Q: What does HSE06 on r2SCAN geometries give for a Zn atom (bonded to 4 O; 3.97 Å from the defect) at an O vacancy holding two H (charge 0; as two H on metals; the missing O was bonded to 4 Zn; nearest metals Zn at 1.9 Å, Zn at 2.0 Å, Zn at 2.1 Å, Zn at 2.1 Å and Zn at 3.7 Å) in amorphous In-Ga-Zn-O (In:Ga:Zn = 1:1:4) (remark: such values missed their lab check; a learned potential made the glass; includes a lasting rearrangement of the glass)?
A: The electric quadrupole interaction constant C_Q(⁶⁷Zn) is 25.8 MHz.

Task: estimate the r²SCAN result for a Zn atom (neighbours O at 2.02 and 2.09 Å; H at 1.63 and 1.70 Å; nearest metal Ga at 3.08 Å; 1.54 Å from the defect) at an O vacancy holding two H (charge 0; as two H on metals; the missing O was bonded to 1 Ga and 2 Zn; nearest metals Zn at 1.5 Å, Zn at 2.7 Å, Zn at 2.8 Å, Zn at 3.5 Å and Ga at 3.5 Å) in amorphous InGaZnO4 (remark: such values missed their lab check; a learned potential made the glass; the structure isn't a minimum in HSE06; includes a lasting rearrangement of the glass).
Answer: electric quadrupole interaction constant C_Q(⁶⁷Zn) 13.8 MHz and electric-field-gradient (EFG) asymmetry η 0.09

Task: estimate the r²SCAN result for a Zn atom (bonded to 4 O at 1.92 to 2.04 Å) in amorphous Ga-Zn-O with Ga:Zn = 1:5 (defect-free, quenched sample 2) (remark: such values missed their lab check; a learned potential made the glass).
Answer: electric quadrupole interaction constant C_Q(⁶⁷Zn) 27.9 MHz and electric-field-gradient (EFG) asymmetry η 0.63

Q: What does r2SCAN with semicore states give for a Zn atom (bonded to 4 O at 1.99 to 2.04 Å) in amorphous In-Zn-O with In:Zn = 1:1 (defect-free, quenched sample 2) (remark: such values missed their lab check; a learned potential made the glass)?
A: The electric quadrupole interaction constant C_Q(⁶⁷Zn) is 16.2 MHz.

Task: estimate the r²SCAN result for a Zn atom (bonded to 4 O at 1.96 to 1.99 Å) in amorphous In-Ga-Zn-O (In:Ga:Zn = 4:2:3) (defect-free, quenched sample 2) (remark: such values missed their lab check; a learned potential made the glass; the sign means little, as η is near 1).
Answer: electric quadrupole interaction constant C_Q(⁶⁷Zn) 6.6 MHz and electric-field-gradient (EFG) asymmetry η 0.95

Q: What does r²SCAN give for a Zn atom (neighbours O at 1.92, 1.92, 2.08 and 2.09 Å; nearest metal In at 3.21 Å; 2.5 Å from the defect) at interstitial H (charge +1; as a hydroxyl; nearest metals Zn at 2.5 Å, Zn at 2.5 Å, Zn at 2.5 Å, Ga at 3.2 Å and Ga at 3.2 Å) in amorphous In-Ga-Zn oxide (In:Ga:Zn = 1:2:1) (remark: such values missed their lab check; a learned potential made the glass)?
A: The electric quadrupole interaction constant C_Q(⁶⁷Zn) is -28.2 MHz and the electric-field-gradient (EFG) asymmetry η is 0.25.

Task: estimate the LAK on r2SCAN geometries result for a Zn atom (bonded to 4 O; 3.77 Å from the defect) at an O vacancy holding one H (charge -1; as H on metal; the missing O was bonded to 1 In, 2 Ga and 1 Zn; nearest metals Ga at 1.7 Å, Ga at 1.7 Å, Zn at 1.9 Å, In at 2.6 Å and Ga at 3.2 Å) in amorphous In-Ga-Zn-O (In:Ga:Zn = 1:3:6) (remark: such values missed their lab check; a learned potential made the glass; metals trap two of the electrons, and in HSE06 such forms are almost never as stable as charge +1).
Answer: electric quadrupole interaction constant C_Q(⁶⁷Zn) 20.2 MHz

Q: What does HSE06 on r2SCAN geometries give for a Zn atom (bonded to 4 O; 3.07 Å from the defect) at an O vacancy (charge 0; the missing O was bonded to 2 In and 2 Zn; nearest metals In at 1.4 Å, Zn at 1.8 Å, Zn at 2.6 Å, In at 2.6 Å and Zn at 3.1 Å) in amorphous In-Ga-Zn-O (In:Ga:Zn = 5:1:3) (remark: such values missed their lab check; a learned potential made the glass)?
A: The electric quadrupole interaction constant C_Q(⁶⁷Zn) is 17.2 MHz.

Q: What does LAK on r2SCAN geometries give for a Zn atom (bonded to 4 O at 1.91 to 2.02 Å) in amorphous In-Ga-Zn oxide (In:Ga:Zn = 3:1:2) (defect-free, quenched sample 5) (remark: such values missed their lab check; a learned potential made the glass)?
A: The electric quadrupole interaction constant C_Q(⁶⁷Zn) is 29.4 MHz.

Q: What does HSE06 on r2SCAN geometries give for a Zn atom (bonded to 4 O; 3.72 Å from the defect) at an O vacancy holding one H (charge -1; as H on metal; the missing O was bonded to 1 In and 3 Zn; nearest metals Zn at 1.5 Å, Zn at 1.8 Å, In at 2.0 Å, Zn at 2.5 Å and Zn at 3.1 Å) in amorphous In-Zn-O with In:Zn = 1:3 (remark: such values missed their lab check; a learned potential made the glass; it may ionize in a larger cell; metals trap two of the electrons, and in HSE06 such forms are almost never as stable as charge +1)?
A: The electric quadrupole interaction constant C_Q(⁶⁷Zn) is -12.8 MHz.

Task: estimate the HSE06 on r2SCAN geometries result for a Zn atom (bonded to 5 O; to 4 O without the defect; 2.38 Å from the defect) at interstitial H (charge -1; as a hydroxyl; nearest metals In at 2.2 Å, Zn at 2.4 Å, Zn at 2.5 Å, In at 2.5 Å and In at 2.9 Å) in amorphous In-Ga-Zn-O (In:Ga:Zn = 5:1:6) (remark: such values missed their lab check; a learned potential made the glass; metals trap two of the electrons, and in HSE06 such forms are almost never as stable as charge +1; includes a lasting rearrangement of the glass).
Answer: electric quadrupole interaction constant C_Q(⁶⁷Zn) 15.6 MHz

Q: What does HSE06 on r2SCAN geometries give for a Zn atom (bonded to 4 O; 3.63 Å from the defect) at an O vacancy holding one H (charge -1; as H on metal; the missing O was bonded to 2 In and 2 Zn; nearest metals Zn at 1.9 Å, Zn at 2.0 Å, In at 2.2 Å, In at 2.4 Å and Zn at 3.3 Å) in amorphous In-Zn-O with In:Zn = 1:2 (remark: such values missed their lab check; a learned potential made the glass; it may ionize in a larger cell; metals trap two of the electrons, and in HSE06 such forms are almost never as stable as charge +1)?
A: The electric quadrupole interaction constant C_Q(⁶⁷Zn) is 21.9 MHz.